DFT results

Task: estimate the vdW-DF-C09 result for the (11-20) surface of TiSiC2 (No. 156) (4.8 Å slab).
Answer: work function 3.97 eV

Task: estimate the r2SCAN+SOC result for a nanosheet of SnCuO2 (No. 99) (1-layer-thick film) (remark: doubtful).
Answer: work function 5.10 eV